Calculated properties

At the rVV10 level, the neutral V_{Sr} defect in SrPb₂O₂Cl₂ (C2/m, No. 12) (28-atom cell) shows a calculated widest gap near the Fermi level of 2.350 eV and a calculated gap between filled and empty levels of 0.043 eV.

At the MGGAC level, the Ge_{As} defect (site 1 of 2) in Be₂Si₂PAs₃ (C2, No. 5) (16.7% Ge) shows a calculated widest gap near the Fermi level of 1.067 eV and a calculated gap between filled and empty levels of 0.000 eV.